1. a-MoO₃ with 4.1 OH/nm² (Mo native oxide model), reaction Ru(C6H6)(chd) → Ru(C6H6)* + chd (Ru(C6H6)(chd) = (benzene)(1,3-cyclohexadiene)ruthenium), simulation cell cross-section 1.46 nm²: HSE06-D3(BJ)//r2SCAN+rVV10 (remark: r2SCAN+rVV10 missed its lab check on barriers; a lower path may exist; from a constrained structure, not a true saddle; one patch of a glass that a learned potential made) reaction barrier from the adsorbed state 1.93 eV, apparent barrier (transition state vs. separated reactants) 0.29 eV
2. H/Si(100)-(2×1) at one H per dimer atom, reaction B2H6 → B2H5* + H* (opening one of the surface's Si-Si bonds), simulation cell cross-section 1.18 nm²: optB88-vdW//r2SCAN+rVV10 (remark: r2SCAN+rVV10 missed its lab check on barriers; a lower path may exist) reaction barrier from the adsorbed state 2.90 eV, apparent barrier (transition state vs. separated reactants) 2.63 eV
3. otherwise H-terminated Si(001)-(2×1), reaction Br* + H* → HBr(g) (recombinative desorption) at neighbouring atoms of two dimers in one row (Ge-Br and Ge-H), periodic surface cell, 2.36 nm²: HSE06-D3(BJ)//r2SCAN+rVV10 (remark: r2SCAN+rVV10 missed its lab check on barriers; no saddle was found) forward reaction barrier, Ea,fwd 2.65 eV
4. amorphous SiO2 with 4.1 F per nm², etch step (*O)SiF3 + HF(g) + HF(g) → *OH + HF(g) + SiF4(g) (HF breaking the last Si-O back bond, with a second HF as the proton's relay; once the site has reacted with 1 HF), at the Si that starts bonded to F at 1.56, F at 1.57, F at 1.57 and O at 1.61 Å, whose 1.61 Å bond breaks, 1.45 nm² cell: HSE06-D3(BJ)//r2SCAN+rVV10 (remark: r2SCAN+rVV10 missed its lab check on barriers; one patch of a glass that a learned potential made; one site of one small amorphous model; the surface is metastable, as it has a lower form) activation energy Ea with respect to the adsorbed reactant state 0.82 eV, E(TS) − E(separated reactants) 0.21 eV, backward activation energy Ea,b (adsorbed products as reference) 1.04 eV, overall barrier height (greatest energy of any state above any preceding one, desorption steps included) 0.82 eV
5. hydroxylated hexagonal La₂O₃(0001) slab with a surface OH concentration of 10.0 nm⁻², reaction SiMe3(NMe2) → SiMe3* + NMe2* (with further changes of bonds; SiMe3(NMe2) = (dimethylamino)trimethylsilane), simulation cell cross-section 1.20 nm²: rev-vdW-DF2//r2SCAN+rVV10 (remark: r2SCAN+rVV10 missed its lab check on barriers; the slab has a lower form; the surface has many forms, and lower ones may exist) reaction barrier from the adsorbed state 1.12 eV, apparent barrier (transition state vs. separated reactants) 0.45 eV
6. In₀.₅Ga₀.₅P(001)-2×2:H, reaction Zn(CH3)2(g) + H* → ZnCH3* + CH4(g) (exchange with a surface group; the molecule's C atom bonds to the surface group's H atom, and the rest of the molecule stays on the surface) at a surface P atom, one H per dimer, 1.28 nm² cell: RPBE//r2SCAN+rVV10 (remark: not checked against measurements; one random arrangement of the alloy) energy barrier measured from the adsorbed state 0.93 eV, apparent activation energy (TS relative to the separated reactants) 1.22 eV, energy barrier of the reverse surface reaction, from adsorbed products 1.93 eV, overall kinetic barrier for reaction and desorption (largest cumulative climb between any state and a later one) 1.22 eV
7. amorphous HfO₂ with 6.7×10¹⁴ F atoms/cm², ligand transfer F* + SiBr4 → Br* + SiFBr3, which hands Br to a top Hf atom (originally bonded to 5 F and 1 O), 1.19 nm^2 surface supercell: rev-vdW-DF2//r2SCAN+rVV10 (remark: r2SCAN+rVV10 missed its lab check on barriers; a higher saddle may lie on the way; one patch of a glass that a learned potential made; the barrier may be largely the molecule's release from another site; the surface is metastable, as it has a lower form) energy barrier from the adsorbed state 0.85 eV, energy of the transition state relative to the isolated reactants 0.25 eV, transition-state energy relative to the adsorbed products 0.90 eV, overall barrier height with desorption, max(Ej − Ei) for state j after state i 0.85 eV
8. Mo(110) + 8.0 F nm⁻² (terrace), etch step *MoOF3 + *F → MoOF4(g) (the Mo is an adatom, and takes F from the terrace), 1.12 nm^2 surface supercell: rev-vdW-DF2//r2SCAN+rVV10 (remark: not checked against measurements; a higher saddle may lie on the way; the reference surface isn't in its lowest form) ΔE‡ 0.82 eV, transition-state energy relative to the adsorbed products 0.49 eV, overall barrier height with desorption, max(Ej − Ei) for state j after state i 3.25 eV
9. clean Ru(0001), reaction [C4H6O]H* + RuO4 → [C4H6O]ORuO2(OH)* at a full inhibitor layer of butanal (bound by butanal → C4H7O* + ½ H2; 3.8 per nm²), simulation cell cross-section 1.57 nm²: optB88-vdW//r2SCAN+rVV10 (remark: not checked against measurements; its electronic state is in doubt; the adsorbed precursor is ionized, so this holds only at about one per cell) reaction barrier from the adsorbed state 0.55 eV
10. bare Ge(001)-(2×1) surface, biaxial strain −3.0%, reaction SiH2Cl2(g) → SiH2Cl* + Cl* (dissociative adsorption; the two halves go to facing atoms of two dimer rows) at whichever two nearby dimer atoms give the lowest path (bare Ge and bare Ge), periodic surface cell, 2.41 nm²: r2SCAN+rVV10 (remark: this method missed its lab check on barriers; no saddle was found; the barrier from the intact adsorbed state is unknown) activation barrier from the start of the path 0.00 eV
11. β-Si₃N₄ (0001) surface with NH₂ and NH densities of 6.0 and 6.0 nm⁻², respectively, reaction N-H* + N-Si(SiCl3)Cl2* → (N)2Si(SiCl3)Cl* + HCl (later ligand exchange; following N-H* + Si2Cl6 → N-Si(SiCl3)Cl2* + HCl; the grafted Si is bonded to one NH of the surface; SiCl3 = trichlorosilyl), periodic surface cell, 1.50 nm²: rev-vdW-DF2//r2SCAN+rVV10 (remark: r2SCAN+rVV10 missed its lab check on barriers; may be largely strain; the saddle may be that of another motion) forward reaction barrier, Ea,fwd 1.54 eV
12. slab of GaN(0001) passivated with OH on ¾ of its uppermost Ga atoms and H₂O on the remaining ¼, etch step *Ga + *OH + HCl(g) → *Ga-Cl + H2O(g) (HCl turning OH into H2O), 1.05 nm^2 surface supercell: HSE06-D3(BJ)//r2SCAN+rVV10 (remark: not checked against measurements; a higher saddle may lie on the way; other bonds change too; the polar slab has an unscreened field; the saddle covers only a later part of the step; the saddle may be that of another motion; the surface is metastable, as it has a lower form) activation barrier relative to the initial state 0.09 eV, energy of the transition state relative to the isolated reactants -0.57 eV
13. fluorinated α-Al₂O₃ (0001) surface with an F coverage of 10.2 nm⁻², ligand transfer F* + AlCl(CH3)2 → Cl* + AlF(CH3)2, which hands Cl to a top Al atom (originally bonded to 2 O and 2 F), 1.37 nm^2 surface supercell: r2SCAN+rVV10 (remark: this method missed its lab check on barriers; a higher saddle may lie on the way; a lower path may exist; the starting site has a lower form) energy barrier from the adsorbed state 0.12 eV, energy of the transition state relative to the isolated reactants -1.65 eV, transition-state energy relative to the adsorbed products 0.38 eV, overall barrier height with desorption, max(Ej − Ei) for state j after state i 2.02 eV
14. a-Si:H with C_H = 10 at.% (simulation cell: H₁₂Si₁₀₈), reaction Si-Si + H2O → Si-OH + H-Si of one molecule with one Si-Si bond, typical-bond average, N = 3: PBE0-D3(BJ) on r2SCAN+rVV10 geometries (remark: barely checked against measurements; a learned potential made the glass; probably about 0.2 eV too low, to judge by coupled cluster on molecules; many such bonds gave no path; at some sites a higher saddle may lie on the way) barrier to reaction from the molecule's energetically most favourable state beside the bond 1.13 eV
15. TiN (100), bare, reaction Ru(dmbd)(CO)3 → Ru(CO)3* + dmbd* (Ru(dmbd)(CO)3 = tricarbonyl(2,3-dimethylbutadiene)ruthenium) at a full inhibitor layer of butanal (bound by butanal → C4H7O* + ½ H2; 5.6 per nm²), less one molecule per cell,, simulation cell cross-section 1.78 nm²: optB88-vdW//r2SCAN+rVV10 (remark: not checked against measurements; from a constrained structure, not a true saddle; its electronic state is in doubt; the inhibitors move aside, over an unknown barrier) reaction barrier from the adsorbed state 4.12 eV
16. a-TiO₂ with an OH site density of 4.1 sites/nm², reaction C2H5O* + H2 → EtOH + H* at a full inhibitor layer of ethanol (bound by EtOH + OH* → C2H5O* + H2O; 4.1 per nm²), simulation cell cross-section 1.46 nm²: r2SCAN+rVV10 (remark: this method missed its lab check on layers' densities and losses; one patch of a glass that a learned potential made) reaction barrier from the adsorbed state 1.35 eV, apparent barrier (transition state vs. separated reactants) 1.26 eV, ΔE_rxn (separated reactants → adsorbed products) 1.05 eV, reaction energy to the fully separated products, referenced to the separated reactants 1.56 eV, desorption energy of the gaseous by-product 0.51 eV
17. amorphous Ta2O5 with 4.7 OH per nm², reaction HfCp(NMe2)3 → Hf(C5H5)(NMe2)2* + NMe2* (HfCp(NMe2)3 = (cyclopentadienyl)tris(dimethylamido)hafnium), 1.27 nm² cell: optB88-vdW//r2SCAN+rVV10 (remark: r2SCAN+rVV10 missed its lab check on barriers; one patch of a glass that a learned potential made; the slab has a lower form) reaction barrier from the adsorbed state 0.23 eV, apparent barrier (transition state vs. separated reactants) -1.82 eV
18. amorphous Hf2Si2O5N2, reaction Hf-N + NH3 → Hf-NH2 + H-N of one molecule with one Hf-N bond, at one 2.33 Å bond picked as typical, with the attacked Hf bonded to 6 O and 1 N, and the leaving N to 1 Si and 3 Hf at angles of 90°, 101° and 114° to the bond: rev-vdW-DF2 on r2SCAN+rVV10 geometries (remark: barely checked against measurements; a learned potential made the glass; other bonds change too; probably about 0.2 eV too low, to judge by coupled cluster on molecules; the search is unsure in glasses with a metal; includes the molecule's move from another atom, where it may react more easily) barrier to reaction from the molecule's energetically most favourable state beside the bond 1.47 eV
19. clean Si(001)-2×1, reaction PH3(g) → PH2* + H* (dissociative adsorption; PH2 goes to the Si atom and H to the P atom) at the two atoms of one dimer (bare Si and bare P), 2.36 nm² cell: r2SCAN+rVV10 (remark: this method missed its lab check on barriers; a lower path may exist; the adsorbed state is at another site) energy barrier measured from the adsorbed state 1.09 eV
20. otherwise clean Si(001)-2×1, with one C atom in the nearest like top site that isn't bonded to the site, reaction SiH3* → SiH2* + H* (decomposition of an adsorbed fragment; the group's H moves to a surface Si atom that is three or more bonds from its site, and its Si atom bonds to a surface Si atom that is bonded to its site) at the two atoms of one dimer (Si-SiH3 and Si-H), 2.36 nm² cell: r2SCAN+rVV10 (remark: this method missed its lab check on barriers; a bare dimer is flat rather than buckled in some state; a lower path may exist; a spin crossing wasn't calculated; a structure isn't fully relaxed; its electronic state is in doubt) forward reaction barrier, Ea,fwd 0.94 eV
21. clean Cu(111), reaction Zr(NMe2)4 → Zr(NMe2)3* + NMe2* (Zr(NMe2)4 = tetrakis(dimethylamido)zirconium), simulation cell cross-section 0.88 nm²: r2SCAN+rVV10 (remark: this method missed its lab check on barriers; crowded by its periodic images) reaction barrier from the adsorbed state 0.57 eV, apparent barrier (transition state vs. separated reactants) -1.50 eV
22. RuAl(110) with 4.0 F per nm² on the terrace, etch step *AlF2 + *F → AlF3(g) (the Al is an adatom, and takes F from the terrace), 1.00 nm^2 surface supercell: RPBE//r2SCAN+rVV10 (remark: not checked against measurements; its electronic state is in doubt; r2SCAN+rVV10's magnetism here may be an artefact) ΔE‡ 0.31 eV, transition-state energy relative to the adsorbed products 0.67 eV, overall barrier height with desorption, max(Ej − Ei) for state j after state i 0.72 eV